Computed values

Compound & Symmetry & Method & r2SCAN electron mean free path at 300 K [nm] \\
\hline
N3 Si1 Ti4 & P6$_{3}$/mmc, No. 194 & phonons alone in r2SCAN, at 300 K & 3.4 \\
cobalt palladium arsenide CoPdAs$_{4}$ & P2$_{1}$/c, No. 14 & phonons alone in r2SCAN, at 300 K & 3.3 \\
Zr-Ni-Ga compound Zr$_{2}$NiGa$_{3}$ & Cm, No. 8 & phonons alone in r2SCAN, at 300 K & 4.8 \\
Au-Ga-Sn compound AuGaSn & P4/nmm, No. 129 & phonons alone in r2SCAN, at 300 K & 7.5 \\